First-principles data

formula	symmetry	system	functional	remark	result
Mg2In3	R-3m	-	HSE06	-	density of states N(E) averaged over approximately E_F ± 0.2 eV 0.343 states/eV per atom
Sc3Zn2Ga	P-3m1	neutral Zn vacancy, 36-atom cell	HSE06	-	density of states N(E) averaged over approximately E_F ± 0.4 eV 0.531 states/eV per atom
Ba3SiCl2 (100) surface	Immm	11.7 Å film	PBEsol	-	electron work function 2.22 eV
SrIrNiZn	-	slab model of the (11-20) surface, about 8 Å thick	HSE06	-	electron work function 3.69 eV
GaAl7P7As	Cm	Si-on-Al substitution (site 5 of 7), 14.3% Si	PBEsol	-	calculated gap between the highest occupied and lowest unoccupied levels 0.000 eV
In3GaSe4	Cm	-	r²SCAN+D3(BJ)	-	mean atomic volume 28.2 Å^3/atom
Hf2MnIr	P4/mmm	Ni-on-Ir substitution, 1 in 8	HSE06	-	density of states N(E) averaged over approximately E_F ± 0.4 eV 0.226 states/eV per atom
SnSi5C6	R3	Sb-on-Si substitution (site 2 of 3), 20% Sb	SCAN	-	calculated largest energy gap near the Fermi level 2.267 eV; calculated gap between the highest occupied and lowest unoccupied levels 0.000 eV
TiAu2Al	-	(110) film, about 9 Å thick	r²SCAN	-	net magnetization 0.33 Bohr magnetons per atom
RuRhAl12	Amm2	neutral Al vacancy (next to 9 Al, 1 Rh and 1 Ru), 28-atom cell, from the pure elements	PBEsol	-	energy of formation 0.72 eV
SnTiO3 (010) surface	P2_1/m	3.7 Å film	PBEsol+U	doubtful: it includes the strain energy of another functional's geometry	surface energy σ 0.52 J/m2
FeCoPd4 (101) surface	P4/mmm	10.5 Å film	PBEsol	-	density of states N(E) averaged over approximately E_F ± 0.2 eV 0.908 states/eV per atom; spin polarization near E_F -67.48 %; max. atomic spin moment m_s 3.097 μ_B
NbPt6Ga	P4/mmm	neutral Ga monovacancy, 32-atom cell	r²SCAN+SOC	-	density of states N(E) averaged over approximately E_F ± 0.4 eV 0.471 states/eV per atom
TiSnS3Se	-	neutral S vacancy (site 2 of 3) in a sheet, 36-atom cell	PBEsol	-	calculated gap between the highest occupied and lowest unoccupied levels 0.000 eV
ZrCuSn	P6_3mc	-	PBEsol	without LO-TO splitting	highest phonon wavenumber at q = 0 (without LO–TO splitting) 220 cm-1
Pb2SBr2	Cmcm	2D sheet, 1 layer	mBEEF	-	ionization potential (IP) 5.81 eV
W2AlInO8	P-3m1	-	r²SCAN	doubtful: the cell and its end members may not have kept one structure	WInO4–WAlO4 mixing energy (P-3m1 endmembers as reference) 217.4 meV/atom
Rh2In5 (110) surface	C2/m	11.1 Å film	BEEF-vdW	-	density of states N(E) averaged over approximately E_F ± 0.2 eV 0.481 states/eV per atom
CoPdP	P4/nmm	Ni-on-Co substitution, 1 in 8	MACE-MPA-0 (machine-learned potential)	-	energy of substitution 0.26 eV
Zr8Sn	-	slab model of the (110) surface, about 14 Å thick ({100} on the underlying cubic axes), with Ti for the outermost Zr	HSEsol	-	density of states N(E) averaged over approximately E_F ± 0.2 eV 0.637 states/eV per atom; spin polarization near E_F 8.93 %; max. atomic spin moment m_s 1.560 μ_B
MgAg2SiTe4 (100) surface	I-42m	9.4 Å film	HSE06	doubtful: the cells may differ in a second way, such as a distortion that only some of them made, so their differences needn't come from the stated change	ionization potential (IP) 5.63 eV
YPd2Si	Pnma	-	r²SCAN	-	density of states N(E) averaged over approximately E_F ± 0.4 eV 0.380 states/eV per atom
W2RuNi2Si4 (11-20) surface	P3m1	5.9 Å film	HISS	-	calculated E_g 0.00 eV
NbRu2Al	Fm-3m	Ag substituting for Al, 1 in 8	LDA	-	energy of substitution 3.12 eV